DFT results

PdAgAu (C2/m) was studied in r2SCAN, where its heat of formation equals -0.09 eV atom⁻¹.
TlTbP₂Se₆ (P2₁) was studied in r2SCAN+rVV10, where its heat of formation equals -0.77 eV atom⁻¹.
Na₂BeSnF₆ (P1) was studied in r2SCAN, where its heat of formation equals -2.96 eV atom⁻¹.
Co₂Al (Cmmm) was studied in r2SCAN, where its heat of formation equals -0.33 eV atom⁻¹.
RbAg₂AuSe₂ (Pnnm) was studied in r2SCAN+rVV10, where its heat of formation equals -0.44 eV atom⁻¹.
Within r2SCAN+rVV10, La₂BiAs₃ (Imm2) is found to have a heat of formation of -1.20 eV atom⁻¹.
Within r2SCAN, CsNb₆S₈ (P3̄) is found to have a heat of formation of -1.35 eV atom⁻¹.
Ba6Ge2O (P21/c) was studied in r2SCAN, where its heat of formation equals -1.00 eV atom⁻¹.
MgPd₁₄Pt (P4/mmm) was studied in r2SCAN, where its heat of formation equals -0.14 eV atom⁻¹.
lead germanate (P3) was studied in r2SCAN, where its heat of formation equals -1.57 eV atom⁻¹.
Within r2SCAN+rVV10, C₄H₁₈N₂O₉P₂Zn (P1̄) is found to have a heat of formation of -0.96 eV atom⁻¹.
Within r2SCAN, Y3AuO (Cmcm) is found to have a heat of formation of -1.66 eV atom⁻¹.
Within r2SCAN, Ba₂V₂Te₂O₁₁ (P2₁/m) is found to have a heat of formation of -2.34 eV atom⁻¹.
Y₂Pd₄Zn₅ (Fmmm) was studied in r2SCAN, where its heat of formation equals -0.64 eV atom⁻¹.
C₁₃H₁₂O₅ (P2₁) was studied in r2SCAN+rVV10, where its heat of formation equals -0.32 eV atom⁻¹.
Within r2SCAN, RbMn(SeO₄)₂ (P1̄) is found to have a heat of formation of -1.23 eV atom⁻¹.
Within r2SCAN, La6PdAg5 (Cmmm) is found to have a heat of formation of -0.34 eV atom⁻¹.
Within r2SCAN+U, YbFe₂O₄ (C2/m) is found to have a heat of formation of -2.27 eV atom⁻¹.
Within r2SCAN+U, CeMnO₄ (I4̄m2) is found to have a heat of formation of -2.49 eV atom⁻¹.
Ag₂HgGeF₈ (P2/m) was studied in r2SCAN, where its heat of formation equals -1.92 eV atom⁻¹.
Yb2PtGe6 (Amm2) was studied in r2SCAN, where its heat of formation equals -0.47 eV atom⁻¹.
Rb3Tl2Cl3F2 (I4/mmm) was studied in r2SCAN+rVV10, where its heat of formation equals -2.04 eV atom⁻¹.
K2IrS2 (Immm) was studied in r2SCAN, where its heat of formation equals -0.91 eV atom⁻¹.
Within r2SCAN+rVV10, K₃BaI₄ (P6₃/mmc) is found to have a heat of formation of -1.66 eV atom⁻¹.